Computed values

| crystal | symmetry | case | functional | remark | result |
|---|---|---|---|---|---|
| La2Ti3O9(110) surface | I23 | - | r2SCAN | - | surface energy per unit area 1.23 J/m² |
| Zr15V2W31O128 | R3 | - | r2SCAN | - | formation energy per atom -2.63 eV atom⁻¹ |
| InBO3 | Cmcm | - | r2SCAN+rVV10 | - | magnetization M 0.00 μ_B/atom |
| Ga6Ge2BiAs3 | Cm | - | r2SCAN | - | magnetization M 0.00 μ_B/atom |
| LaTiO2N | P212121 | F_{O} defect | the study of a defect (r2SCAN, against HSE06's band edges) | - | defect formation energy at mid-gap under the most favorable growth conditions 0.12 eV |
| Ba6Mg7F26 | Immm | - | HSE06 | - | calculated smallest direct gap 9.41 eV |
| Os4GeSi5 | P21212 | - | r2SCAN | - | magnetization M 0.00 μ_B/atom |
| MgPH | Ama2 | - | HSE06 | - | formation energy per atom -0.41 eV atom⁻¹ |
| LiYS2 | R-3m | - | DD-r2SCANH with spin-orbit coupling | - | bandgap difference (lowest direct − fundamental, DD-r2SCANH) 1.14 eV |
| Au13Ga2 | P31m | - | r2SCAN | - | magnetization M 0.00 μ_B/atom |
| Y2Te3 | R-3m | - | r2SCAN+D4 | - | mass density 5.32 g/cm3; formation energy with respect to competing phases 74 meV/atom |
| DyTm3O6 | Ibca | - | DD-RSH-CAM | 4f levels left out | calculated Eg 7.01 eV |
| NaCa6O6(O2) | P21/c | - | r2SCAN+U | the magnetic order is undecided | highest magnetic moment on any atom 0.38 Bohr magnetons; magnetization 0.06 T; energy advantage of parallel spin alignment over the best alternative arrangement 0.0 meV per magnetic atom |
| BaPt | P63/mmc | - | r2SCAN+rVV10 | - | G-modulus 20 GPa; Young's modulus (Y) 53 GPa |
| Cd2In2Se5 | Pm | - | r2SCAN+rVV10 | - | cell volume per atom 27.9 Å³/atom |
| Ba2RuO3(001) surface | Immm | - | r2SCAN | - | IP 1.60 eV |
| Sr7Bi2S10 | C2 | - | r2SCAN+rVV10 | - | mass density 4.23 g/cm3; formation energy with respect to competing phases 78 meV/atom; E_coh 4.49 eV atom⁻¹ |
| In4Te3Se | P2/c | - | r2SCAN+rVV10 | - | formation energy per atom -0.42 eV atom⁻¹ |
| Mg3HgSn2Se8 | C2/m | Ag_{i} defect | r2SCAN+rVV10 | may include the filling of a band | E_bind (single Ag interstitial) -0.01 eV |
| Si9C9F | P-3m1 | - | HSE06 | - | calculated smallest direct gap 3.79 eV |
| Ca4NiCo3Si8O24 | P1 | - | r2SCAN+U | - | formation energy per atom -2.88 eV atom⁻¹ |
| Ni9Zn2Al7 | P-31m | - | r2SCAN | - | cell volume per atom 11.7 Å³/atom |
| Co3Pt7Ga2 | Immm | - | r2SCAN | - | magnetization M 0.62 μ_B/atom |
| NaMg3AlTe5 | P213 | - | r2SCAN+rVV10 | - | calculated Eg 2.71 eV |
| Zr8O8TeSe3S4 | P4mm | - | HSE06 | - | calculated Eg 1.31 eV |
| MgBeC | P4/nmm | - | HSE06 | - | calculated smallest direct gap 2.61 eV |
| Mg2IrZn | Fm-3m | - | r2SCAN+rVV10 | - | cell volume per atom 15.4 Å³/atom |
| CoSb2(100) surface | P21/c | - | r2SCAN | - | surface energy per unit area 0.66 J/m² |
| ScCoSi | P-62m | - | r2SCAN | - | lowest E_f (antisite pair) 1.81 eV |
| Ni5Ga4As2 | Immm | - | r2SCAN | - | cell volume per atom 15.0 Å³/atom |
| MnCo10Ga9 | I4/m | - | r2SCAN | - | mass density 9.04 g/cm3; formation energy with respect to competing phases 5 meV/atom; E_coh 4.00 eV atom⁻¹; electronic DOS g(EF) 0.34 per eV per atom |
| Sb2SiTe4 | R-3m | - | rev-vdW-DF2 | - | formation energy per atom -0.03 eV atom⁻¹ |